- Ga₃InN₄ in #160: PBE mean electron mass 0.08 electron masses
- CoNiW₂ in #123: PET-OMat-S (machine-learned potential) (remark: not the ground state) lowest optical phonon at the zone centre (negative if imaginary) 97.67 cm⁻¹
- AgCuCl2 in P3m1, +3.6% biaxial strain in the (0001) plane: PBEsol calculated band gap 0.26 eV
- AuInNi in #194: LDA (VWN) density of states within about 0.2 eV of the Fermi level 0.439 states/eV per atom